Simulation summary

Within r2SCAN+rVV10, Sn$_2$Cd$_2$As$_3$P [C2] (T/K = 600) is found to have a frequency below which heat is carried (50%) of 29 cm-1 and a frequency below which heat is carried (90%) of 79 cm-1.
antimony(III) telluride [P-3m1] was studied in HSE06 + spin-orbit coupling, where its undoped carriers of each sign (300 K) equals 5e+16 per cm³, its undoped carriers of each sign (600 K) equals 1.4e+18 per cm³ and its undoped carriers of each sign (900 K) equals 7.7e+18 per cm³.
Within HSE, MgCaF$_4$ [C2/c] is found to have an electronic permittivity of 2.02, a refractive index of 1.42, a birefringence of 0.015, a reflectance below the gap of 0.030 and an electronic polarisability of 4.46 Å³ per formula unit.
Within r²SCAN, neodymium(III) oxide [Ia-3] (T/K = 300) is found to have a frequency below which heat is carried (50%) of 44 cm-1 and a frequency below which heat is carried (90%) of 106 cm-1.
Within r²SCAN, CrB-type PtHf is found to have a plasma energy (a) of 4.9 eV, a plasma energy (b) of 3.5 eV and a plasma energy (c) of 3.7 eV.
Within r²SCAN, Y$_2$CS [R-3m] (T/K = 600) is found to have a lattice thermal conductivity within one 100 nm grain (a) of 5.1 W/(m K), a lattice thermal conductivity within one 100 nm grain (b) of 5.1 W/(m K) and a lattice thermal conductivity within one 100 nm grain (c) of 3.0 W/(m K).
Within r²SCAN, Sr2TeF2 [I4/mmm] (at 600 K) is found to have a frequency below which heat is carried in 100 nm grains (50%) of 69 cm-1 and a frequency below which heat is carried in 100 nm grains (90%) of 232 cm-1.
Within r2SCAN+U, InV(PO₄)₂ [C2/m, no. 12] is found to have a rms displacement at 298 K (P, a) of 0.063 Å, a rms displacement at 298 K (P, b) of 0.061 Å, a rms displacement at 298 K (P, c) of 0.066 Å, a rms displacement at 298 K (O, a) of 0.082 Å, a rms displacement at 298 K (O, b) of 0.084 Å and a rms displacement at 298 K (O, c) of 0.079 Å.
Bi$_2$Si$_3$O$_9$ [P6$_3$/m] was studied in r²SCAN, where its highest polar longitudinal frequency equals 1101 cm-1.
cesium cobalt trichloride [P6$_3$/mmc] (T/K = 300) was studied in r2SCAN+U+rVV10, where its lattice thermal conductivity (a) equals 0.95 W/(m K), its lattice thermal conductivity (b) equals 0.95 W/(m K) and its lattice thermal conductivity (c) equals 3.0 W/(m K).
Within HSE, Ag2NiFeF7 [Imma] is found to have an electronic permittivity of 2.70, a refractive index of 1.64, a birefringence of 0.029, a reflectance below the gap of 0.059 and an electronic polarisability of 12.5 Å³ per formula unit.
Within HSE06 + spin-orbit coupling, n-type conduction in mercuric sulfide [P6$_3$/m] is found to have a Seebeck coefficient at 300 K (doping 1e+18 per cm³) of -236 μV/K, a Seebeck coefficient at 300 K (doping 1e+19 per cm³) of -84 μV/K and a Seebeck coefficient at 300 K (doping 1e+20 per cm³) of -24 μV/K.
Zn$_{11}$Y$_3$ [Immm] was studied in r²SCAN, where its resistivity at 300 K equals 31 μΩ cm.
Within r2SCAN + spin-orbit coupling, free holes in NbY$_3$O$_7$ [P-1] is found to have a Seebeck coefficient at 600 K (doping 1e+18 per cm³) of 784 μV/K, a Seebeck coefficient at 600 K (doping 1e+19 per cm³) of 586 μV/K, a Seebeck coefficient at 600 K (doping 1e+20 per cm³) of 388 μV/K and a Seebeck coefficient at 600 K (doping 1e+21 per cm³) of 197 μV/K.
Ca$_3$BaTe$_4$ [P6$_3$/mmc] was studied in r2SCAN+rVV10 and r2SCAN, where its strongest infrared line equals 157 cm-1, its strongest infrared line's intensity equals 1175 km/mol, its total infrared intensity equals 1890 km/mol and its highest polar longitudinal frequency equals 219 cm-1.
Within HSE06 + spin-orbit coupling, CaYBiSe4 [P2/m] is found to have a undoped conductivity over relaxation time (900 K) of 0.00035 ×10¹⁸ per Ω m s.